{"formula": "amorphous indium gallium oxide (In:Ga = 1:5) with self-trapped holes forming a peroxide defect of charge +2", "case": "on atoms within a few Å of an O site at the top of the valence band, originally bonded to Ga at 1.77 Å, Ga at 1.81 Å, Fermi level at the conduction band minimum, against the perfect film", "xc": "DFT-HSE06", "remark": "a learned potential made the glass; not checked against measurements, and a related check on crystals missed; one site in one model", "E_form, charge state +2 [eV]": 3.95}
{"formula": "the reaction Cu(cod)* → Cu* + cod* on Cu(111)", "case": "cod: 1,5-cyclooctadiene", "xc": "rev-vdW-DF2", "r(Cu···C) of the scissile bond in the transition structure [Å]": 3.76, "imaginary frequency of the transition state (magnitude, rigid slab) [cm-1]": 38, "net adsorbate charge at the transition state from Bader analysis [e]": 0.01, "ZPE(TS) − ZPE(reactant state) [eV]": -0.06}
{"formula": "B at the Σ9 (221)[1-10] symmetric tilt grain boundary in fcc Ir", "case": "interstitial, 4.51 solute atoms per nm²", "xc": "r²SCAN + Landauer transport", "remark": "this method missed its lab check on pure metals' clean boundaries; may not be converged", "excess specific resistance relative to the clean boundary [fΩ m²]": 0.035, "areal resistance [fΩ m²]": 0.669, "average electron reflection coefficient [%]": 56.7, "ballistic Landauer conductance per unit area [×10¹⁵ S/m²]": 0.8469}
{"formula": "bare Rh(111)", "case": "N atom (in C4H13NSi2; bonded to H and 2 Si, and to Rh of the surface) of reacted SiMe3(NHSiMe3) (split into C4H13NSi2 (on Rh) and 2 × CH3 (on Rh)), coverage 1.01 per nm²", "xc": "r²SCAN ΔSCF on r²SCAN+rVV10 geometries", "remark": "not checked against measurements; other products may be lower", "core-level N 1s binding-energy shift (relative to N bonded to H and 2 Si in gaseous SiMe3(NHSiMe3), after adding the adsorbate-free surface's work function) [eV]": 0.10, "initial-state part of the N 1s shift (relative to N bonded to H and 2 Si in gaseous SiMe3(NHSiMe3), after adding the adsorbate-free surface's work function) [eV]": 2.81, "final-state (screening) part of the N 1s shift (relative to N bonded to H and 2 Si in gaseous SiMe3(NHSiMe3), after adding the adsorbate-free surface's work function) [eV]": -2.71}
{"formula": "gas-phase dissociation SiMe3(CF3) → SiMe2(CF3) + CH3", "xc": "B2GP-PLYP-D3(BJ)//ωB97X-D3(BJ)", "remark": "not checked against measurements", "bond dissociation energy at 0 K [eV]": 3.92}
{"formula": "monoclinic HfO2", "sg": "P21/c", "case": "Fe on Hf's site, charge -2, spin 2, about C1 symmetry, nucleus: O with 2 Hf at 1.96 to 2.05 Å and 1 Fe at 2.09 Å, 2.09 Å from the atom with the most spin", "xc": "PBEsol on HSE06 geometries", "a_iso(¹⁷O) [MHz]": -11.7, "uniaxial hyperfine constant b of the oxygen-17 nucleus (A∥ = a + 2b) [MHz]": -2.17, "¹⁷O nuclear quadrupole coupling e²Qq/h [MHz]": 0.51, "local spin population from Voronoi analysis [electrons]": 0.058}
{"formula": "otherwise H-passivated Si(001)-2×1 surface", "case": "reaction SiH2Cl* + H* → SiH2* + HCl(g) (elimination from an adsorbed fragment; the group's Cl leaves with the other site's H) at the two atoms of one dimer (Ge-SiH2Cl and Ge-H), 2.36 nm² surface cell", "xc": "RPBE//r²SCAN+rVV10", "remark": "not checked against measurements; a lower path may exist; the path's product lies well above the lowest", "energy barrier of the reverse surface reaction, from adsorbed products [eV]": 0.19}
{"formula": "monoclinic ZrO2", "sg": "P21/c", "case": "Cl on O's site next to a vacancy of Zr, in its lowest form at each charge", "xc": "DFT-HSE06", "remark": "not checked against measurements", "lowest eigenvalue of the elastic dipole tensor in charge state -3, with the Fermi level at the VBM (positive for lattice expansion) [eV]": 3.4, "intermediate principal value of the force dipole tensor (elastic dipole, positive for dilation of the crystal) in the -3 charge state, E_F at the valence band top [eV]": 10.4, "largest eigenvalue of the defect force-dipole tensor at charge -3, with the Fermi level at the valence band edge (positive when the defect expands the lattice) [eV]": 20.0}
{"formula": "gas-phase reaction RhF6⁻ → RhF5 + F⁻", "xc": "ωB97M-V//ωB97X-D3(BJ)", "remark": "not checked against measurements; far from the other functionals", "0 K dissociation energy [eV]": 5.14}
{"formula": "β-ZrF4 (100) surface", "case": "ligand transfer F* + SiCl2(CH3)2 → Cl* + SiFCl(CH3)2, which hands Cl to a top Zr atom (originally bonded to 6 F), 1.54 nm² surface cell", "xc": "r²SCAN+rVV10", "ZPE correction to E_a (from the adsorbed state) [eV]": 0.00, "zero-point correction to the apparent activation barrier, measured from the separated reactants [eV]": 0.03, "zero-point energy correction to the pre-reaction adsorption energy [eV]": 0.04, "difference in zero-point vibrational energy between the separated products and the separated reactants [eV]": 0.01}
{"formula": "Mo-for-Ru substitution at the Σ5 (310)[001] symmetric tilt grain boundary in RuAl of CsCl type", "case": "area per solute atom of 0.84 nm²", "xc": "RPBE", "remark": "not checked against measurements", "Rice-Wang strengthening energy per solute atom (positive = strengthening, negative = embrittling), solute in its most stable site on either fracture surface [eV]": -0.19}
{"formula": "Zr2Ni3Si4 (zirconium nickel silicide)", "sg": "Cmce, orthorhombic", "case": "crystal structure from r2SCAN, cell edges a, c, b in order of increasing length", "xc": "HSE06 + Boltzmann transport with a constant mean free path", "remark": "the same calculation in r2SCAN missed its lab check; so anisotropic that a polycrystal's value can lie far from the mean", "apparent carrier concentration from the magnitude of the mean Hall coefficient at 295 K [×10²² cm⁻³]": 1.59, "Hall mobility per nanometre of carrier mean free path (T = 295 K) [cm²/(V s)]": 1.91}